According to SCAN, ordered Sn0.5Si1.5GeC in Amm2 (remark: doubtful: it includes the strain energy of another functional's geometry) has an E_f of 0.42 eV atom⁻¹.